Calculated properties

Formula; Symmetry; System; Theory; Remark; Result
YNi6Ge6 (10-11); P6/mmm; 7.7 Å slab; DFT (PBEsol); -; density of states N(E) averaged over approximately E_F ± 0.2 eV 0.685 states/eV per atom
LaIrAl2; R3m; Ni substituting for Al (site 2 of 2), 1 in 16; MGGAC; -; density of states N(E) averaged over approximately E_F ± 0.4 eV 0.590 states/eV per atom
CoPt2Al4 (0001); R-3m; 20.3 Å slab; DFT (PBEsol); -; surface energy per unit area 1.52 J m⁻²
La2Au4CuGa3; P-4m2; Co substituting for Au (site 2 of 3), 1 in 16; DFT (r2SCAN); doubtful: it includes the strain energy of another functional's geometry; substitution energy 1.03 eV